SevenNet-0+D3(BJ) (machine-learned potential) predicts that LiScSn2O6 (R3) has a bulk elastic modulus of 135 GPa.

HSE06 predicts that Sr3Al (P4/mmm) has a bulk elastic modulus of 17 GPa.